Simulation summary

compound; symmetry; case; functional; remark; net spin magnetization integrated over the cell [Bohr magnetons]; largest local spin magnetic moment μ_spin [Bohr magnetons]
VNb4O12; P1; Mo substituting for Nb (site 2 of 4), 1 in 8; PBEsol; -; 3; 1.004
VOF2; Pnn2; Cl substituting for O, 1 in 8; optPBE-vdW; -; 9; 1.654
Ag2MnGeS4; I-4, No. 82; P substitutional on S, 1 of 16 replaced; AK13; -; 1; 4.435
cesium iodate (CsIO3); Pmn2_1, No. 31; Ge substitutional on I, 1 of 6 replaced; r²SCAN-L; -; 1; 0.297
MgPb2SSe2; P3m1, No. 156; neutral Pb on the S site, supercell of 24 atoms; PBEsol; doubtful: the moment doesn't fit the electron count, so bands are partly filled on this k-mesh; 0.684; 0.145
CsFeF4; Pbcm, No. 57; Co substitutional on Fe, 12.5% Co doping; LDA+U; not the ground state; 39; 4.336
SrLa2S2F4; I4/mmm; Ba substituting for La, 1 in 10; r2SCAN; doubtful: the moment doesn't fit the electron count, so bands are partly filled on this k-mesh; 0.555; 0.056
TiVO4; P2_1/m, No. 11; P substitutional on O (site 4 of 4), 1 of 16 replaced; PBEsol; -; 3; 0.709
scheelite-type CaMoO4; I41/a; Na substituting for Ca, 1 in 8; SOGGA; doubtful: the moment doesn't fit the electron count, so bands are partly filled on this k-mesh; 0.551; 0.024
delafossite CuInO2; R-3m; Ca substituting for In, 1 in 7; r²SCAN+rVV10; -; 1; 0.134
Mg3Zn5S5Se3; P3m1, No. 156; As substitutional on Se (site 3 of 3), 1 of 12 replaced; PBEsol; doubtful: the moment doesn't fit the electron count, so bands are partly filled on this k-mesh; 0.556; 0.140
lithium sulphate (Li2SO4); Cmcm, No. 63; neutral Li on the S site, supercell of 42 atoms; mBEEF; -; 5; 1.183